DFT results

With r2SCAN with a full core hole, we obtain for an O atom (neighbours Ga at 1.86 Å (which has 4 O), Ga at 1.87 Å (4 O), In at 2.17 Å (5 O); 2.55 Å from the defect) at an O vacancy (charge +2; the missing O was bonded to 3 In and 1 Ga; nearest metals In at 2.0 Å, In at 2.2 Å, Ga at 2.4 Å, In at 2.8 Å and Zn at 3.6 Å) in amorphous InGaZnO4 of low density (4.75 g/cm³) (1 eV broadening, energy scale calibrated to ZnO's measured peak) (remark: not checked against measurements; a learned potential made the glass; includes a lasting rearrangement of the glass) an O K-edge absorption cross section at the 1st of 3 peaks of 1.24 Mb, an O K-edge XANES peak height (absolute cross section, 2nd of 3 peaks) of 0.97 Mb and an O K-edge XANES peak cross-section (peak 3 of 3) of 0.44 Mb.